Computed values

[HSE06] C14H10CoN8O2 (space group No. 12): calculated direct band gap = 3.85 eV
[HSE06] FeRb2F4 (space group No. 139): calculated direct band gap = 3.62 eV
[HSE06] NiWO9P2 (space group No. 62): calculated direct band gap = 3.25 eV, calculated energy gap including spin-orbit interaction = 3.03 eV
[HSE06] Sn2CaTe3 (space group No. 71): calculated direct band gap = 0.97 eV, calculated energy gap including spin-orbit interaction = 0.75 eV, calculated lowest direct bandgap including spin-orbit interaction = 0.75 eV